Computed values

formula, system, theory, remark, result
gas-phase reaction Zr(NHtBu)(NMe2)3 → Zr(NMe2)3 + NHtBu, -, PBE0-D3(BJ), -, Zr-N distance to the leaving ligand in the reactant 2.055 Å; total Wiberg-Mayer bond order to the leaving ligand 0.99; relaxed force constant of the bond that breaks 269 N/m; Bader charge on the leaving ligand in the reactant -0.60 e; electronic dissociation energy to unrelaxed fragments 421 kJ/mol
"fluorinated anatase TiO2(101), with 10.3 F per nm²", "reaction Ti(hfac)* + F* + Hhfac(g) → Ti(hfac)2* + HF(g) at a top Ti atom (originally bonded to 4 O and 2 F), 1.16 nm² cell", ωB97M-V//r2SCAN+rVV10, not checked against measurements; a state may be metastable; crowded by its periodic images, reaction energy of the ligand's uptake 0.98 eV